DFT results

formula & space group & theory & result \\
\hline
Rb2NpBr4Cl2 & C2/m & r²SCAN+rVV10 & conduction-band effective mass along b 3.1 mₑ; electron mass parallel to the a-axis 8.2 mₑ \\
CsRbZrF6 & P-31c & r2SCAN & in-plane (ab) electron effective mass 0.74 mₑ; electron effective mass along c 0.67 mₑ \\
Rb3NpGe2O8 & C2/m & r2SCAN & conduction-band effective mass along b 8.6 mₑ; m_n* at 3° to the bc-plane normal 26 mₑ \\
K2Li4AsP & Pmm2 & r2SCAN & conduction-band effective mass along b 0.25 mₑ; electron effective mass along c 0.31 mₑ; electron mass parallel to the a-axis 0.45 mₑ \\
KLiPbS2 & C2/m & r²SCAN+rVV10 & conduction-band effective mass along b 0.22 mₑ; electron effective mass at 18° from the c axis 0.45 mₑ; m_n* at 18° to the bc-plane normal 0.67 mₑ \\
rhombohedral BaCN2 & - & r2SCAN & in-plane (ab) electron effective mass 0.74 mₑ; electron effective mass along c 1.2 mₑ \\
SrAgGaF6 & P-31c & r2SCAN & in-plane (ab) electron effective mass 0.53 mₑ; electron effective mass along c 0.57 mₑ \\
Ac2(CN2)NCl & Cmmm & r2SCAN & electron effective mass along c 0.71 mₑ; electron mass parallel to the a-axis 0.76 mₑ; conduction-band effective mass along b 4.8 mₑ \\